First-principles data

At the vdW-DF2 level, the Al_{Si} defect in GeSi2O6 (C2) (substituted fraction x = 1/8) shows a M_tot per cell of 1 μB and a maximum spin magnetic moment on a single atom of 0.200 μB. At the LDA level, Sb substituting for Te (site 2 of 2) in Cd2Zn3S3Te2 (R3m) (1 in 8) (remark: doubtful: the moment doesn't fit the electron count, so bands are partly filled on this k-mesh) shows a M_tot per cell of 0.556 μB and a maximum spin magnetic moment on a single atom of 0.240 μB. At the PBE+D3(BJ) level, Ga substituting for Sn (site 2 of 2) in TiSn2S3Se3 (P3m1) (1 in 8) (remark: doubtful) shows a M_tot per cell of 0.447 μB and a maximum spin magnetic moment on a single atom of 0.069 μB. According to PBE, the N_{O} defect in alpha-quartz silica (substituted fraction x = 1/18) has a M_tot per cell of 1 μB and a maximum spin magnetic moment on a single atom of 0.291 μB. According to rev-vdW-DF2, the Si_{B} defect (site 1 of 2) in BN (boron nitride) (P3m1) (biaxial ε∥ = +1% on (0001), doping level 1/18) has a M_tot per cell of 1 μB and a maximum spin magnetic moment on a single atom of 0.263 μB. At the r²SCAN level, the neutral In_{i} defect in InAlO3 (R3m) (35-site supercell) (remark: doubtful) shows a M_tot per cell of 1 μB. According to r²SCAN, the Cd_{Ga} defect in ordered Sc0.25Ga0.25Al0.5N (Pm) (substituted fraction x = 1/4) has a M_tot per cell of 1 μB and a maximum spin magnetic moment on a single atom of 0.149 μB. According to LDA, the Mg_{Sc} defect in thortveitite (scandium disilicate) (C2/m) (16.7% Mg-doped) has a M_tot per cell of 0.999 μB and a maximum spin magnetic moment on a single atom of 0.150 μB. At the r²SCAN level, the Ge_{N} defect (site 2 of 2) in beta-tin nitride (substituted fraction x = 1/16) (remark: doubtful) shows a M_tot per cell of 0.333 μB and a maximum spin magnetic moment on a single atom of 0.019 μB. According to PBE, the Ti_{Al} defect (site 3 of 3) in ordered Al0.5Ga0.5N (P3m1) (16.7% Ti-doped) (remark: doubtful) has a M_tot per cell of 0.241 μB and a maximum spin magnetic moment on a single atom of 0.134 μB. According to AM05, the neutral Na_{i} defect in α-NaH2N (32-site supercell) (remark: doubtful) has a M_tot per cell of 0.245 μB and a maximum spin magnetic moment on a single atom of 0.002 μB. According to LDA, the neutral Va_{F} defect (site 4 of 4) in CsAs4F13 (I-4) (36-site supercell) has a M_tot per cell of 1 μB and a maximum spin magnetic moment on a single atom of 0.395 μB. At the PBEsol level, a neutral Ga vacancy (site 5 of 5) in Ga5AlP6 (Pm) (24-atom cell) (remark: doubtful) shows a M_tot per cell of 0.100 μB and a maximum spin magnetic moment on a single atom of 0.023 μB. According to PBE+D3, the Si_{Sb} defect in K2Sb2Al2O7 (P-3m1) (substituted fraction x = 1/4) has a M_tot per cell of 1 μB and a maximum spin magnetic moment on a single atom of 0.985 μB. According to PBEsol, the B_{C} defect in SiC (silicon carbide) (I-4m2) (biaxial ε∥ = +1% on (001), doping level 1/27) (remark: doubtful: the moment doesn't fit the electron count, so bands are partly filled on this k-mesh) has a M_tot per cell of 0.747 μB and a maximum spin magnetic moment on a single atom of 0.114 μB. At the r²SCAN level, the neutral Va_{Zn} defect (site 2 of 3) in ordered Mg0.4Zn0.6O (R3m) (30-site supercell) shows a M_tot per cell of 2 μB and a maximum spin magnetic moment on a single atom of 0.366 μB. According to PBE+D3(BJ), the In_{Zr} defect in HfZrSnSe6 (P3m1) (substituted fraction x = 1/4) (remark: doubtful) has a M_tot per cell of 0.156 μB and a maximum spin magnetic moment on a single atom of 0.008 μB. At the PBE level, a neutral Ba vacancy in Ba2AlTaO6 (P4/mmm) (40-atom cell) (remark: doubtful: the moment doesn't fit the electron count, so bands are partly filled on this k-mesh) shows a M_tot per cell of 1.809 μB and a maximum spin magnetic moment on a single atom of 0.199 μB. According to LDA, the Zn_{In} defect in β-indium monoselenide (substituted fraction x = 1/16) (remark: doubtful) has a M_tot per cell of 0.000 μB and a maximum spin magnetic moment on a single atom of 0.000 μB. At the PBE level, the C_{N} defect (site 8 of 8) in ordered Si2.5Ge0.5N4 (Pm) (6.25% C-doped) shows a M_tot per cell of 1 μB and a maximum spin magnetic moment on a single atom of 0.702 μB. At the r²SCAN level, the Mn_{Fe} defect in FeNbO4 (iron(III) niobate) (F222) (substituted fraction x = 1/8) shows a M_tot per cell of 1 μB and a maximum spin magnetic moment on a single atom of 3.849 μB. At the HSE06 level, the Sb_{Se} defect in CdHg2SeTe2 (P3m1) (substituted fraction x = 1/4) (remark: doubtful) shows a M_tot per cell of 0.000 μB and a maximum spin magnetic moment on a single atom of 0.000 μB. According to PBEsol, a neutral Ta vacancy in M'-YTaO4 (P2/c) (24-atom cell) has a M_tot per cell of 5 μB and a maximum spin magnetic moment on a single atom of 0.792 μB. At the PBEsol level, a neutral H interstitial in SrCu2S2 (I4/mmm) (45-atom cell) shows a M_tot per cell of 0.926 μB and a maximum spin magnetic moment on a single atom of 0.138 μB.